DFT results

At the r²SCAN level, rhombohedral MnCo3Ge (R3m, No. 160) shows a G of 74 GPa and a Young's modulus of 195 GPa.

At the r²SCAN+rVV10 level, cubic LiIn4GeBi3 (P-43m, No. 215) shows a G of 20 GPa and a Young's modulus of 52 GPa.

At the r²SCAN level, BeIn2GeSb4 (I-4) shows a G of 30 GPa and a Young's modulus of 75 GPa.

At the r²SCAN+U level, triclinic Cu3GeSi2O9 (P-1, No. 2) shows a G of 31 GPa and a Young's modulus of 84 GPa.